Simulation summary

compound & case & functional & remark & E$_{vac}$(with adsorbate) − E$_{vac}$(without adsorbate) [eV] \\
\hline
amorphous HfO$_2$ with 6.7 OH groups/nm² & reacted GeCl4 (split into Cl3Ge (on O) and Cl (on Hf)), at a coverage of 0.84/nm² & r²SCAN on r²SCAN+rVV10 geometries & one small patch, and a learned potential made the glass; other products may be lower & 0.84 \\